DFT results

According to r2SCAN+rVV10, a tetragonal Sn(100)/hexagonal Ru2B3(10-10) junction has a work of separation of 2.16 J/m², a shortest distance across of 2.43 Å and a contact potential of -0.973 eV. According to r2SCAN+rVV10, P42/mnm IrO2(100) on I4/mmm TiAl3(112) has a work of separation of 4.74 J/m², a shortest distance across of 1.76 Å and a contact potential of 1.89 eV. At the r2SCAN+rVV10 level, a tetragonal AlInP2(112) [zincblende (110)]/orthorhombic perovskite YScO3(100) junction, fit 3 shows a work of separation of 1.64 J/m², a shortest distance across of 1.80 Å and an interface dipole of 1.37 eV. At the r2SCAN+rVV10 level, Fm-3m TiN(100) on C2/c MgGeO3(110) (remark: this method failed a lab check: work of separation) shows a work of separation of 0.866 J/m². According to r2SCAN+rVV10, a chalcopyrite CuBS2(110)/tetragonal CuInSe2(110) junction has a work of separation of 0.328 J/m², a shortest distance across of 2.54 Å and an interface dipole of -0.412 eV. According to r2SCAN+rVV10 with HSE06 band edges, the cubic RbBr(100)/cubic BaSe(100) interface has a valence offset (film less substrate) of -2.22 eV and a conduction offset (film less substrate) of 0.477 eV. According to r2SCAN+rVV10, phosphorene on GaTe has a binding energy of 15.4 meV/Å², a spacing of 3.65 Å and an interface dipole of 0.129 eV. According to r2SCAN+rVV10, an α-Ta(100)/orthorhombic NiSi(011) junction has a work of separation of 4.53 J/m², a shortest distance across of 2.49 Å and a contact potential of -0.895 eV.